Computed values

compound; symmetry; system; method; work function [eV]; expt.
TaIr₈ (211); I4/mmm, No. 139; -; DFT-r2SCAN; 4.91; -
Sc₃O₂N (001); Immm, No. 71; -; DFT-r2SCAN; 3.18; -
Ta₂CrB₆ (112̄6); P6/mmm, No. 191; -; DFT-r2SCAN; 4.44; -
YInSn2; Cmmm; (111) surface; DFT-r2SCAN; 3.79; -
Pt₈Si₂B (101); C2/m, No. 12; -; DFT-r2SCAN; 5.16; -
BaCd₄Ge₂ (041); Cmmm, No. 65; -; DFT-r2SCAN; 3.32; -
OsIr3; Pm-3m; (110) surface; DFT-r2SCAN; 5.00; -
Hf₅Ge₃N (112̄2); P6₃/mcm, No. 193; -; DFT-r2SCAN; 3.79; -
TiNi₆Cu (201); P4/mmm, No. 123; -; DFT-r2SCAN; 4.82; -
NiRhB (010); Pnma, No. 62; no spin; DFT-r2SCAN; 4.94; -
LaAg₂Zn₃ (202̄1); P6/mmm, No. 191; -; DFT-r2SCAN; 3.52; -
MgPd₅Te (112); P4/mmm, No. 123; -; DFT-PBEsol; 4.70; -
C40 TiSi₂ (101̄1); P6₂22, No. 180; -; DFT-r2SCAN; 4.64; TiSi2 (Fddd): work function = 4 eV (approximate mid-value of reported values)
Fe₂Ni₈Ge (112); C2/m, No. 12; -; DFT-r2SCAN; 4.92; -
Ca (110); Im3̄m, No. 229; -; DFT-r2SCAN; 2.89; Ca (fcc, Fm-3m): work function = 2.9 eV
Y₂NiIn₂Sn₄ (151); Cmmm, No. 65; no spin; DFT-r2SCAN; 4.01; -